Crystal, Space group, Method, Electron effective mass [m_e]
cubic HgSO₄, "F4̄3m, no. 216", PBEsol+U, 0.45